Calculated properties

MoBr$_{3}$ (molybdenum(III) bromide) [Pmmn, No. 59]
functional: r2SCAN+rVV10
magnetic moment: 0.5 μB per atom

ZnPt$_{2}$K [R$\bar{3}$m, No. 166]
functional: r2SCAN+rVV10
magnetic moment: 0.0 μB per atom

W$_{3}$BeN$_{6}$ [R3m, No. 160]
functional: r²SCAN
magnetic moment: 0.0 μB per atom

ScTiFe4 [P63mc]
functional: r²SCAN
magnetic moment: 1.2 μB per atom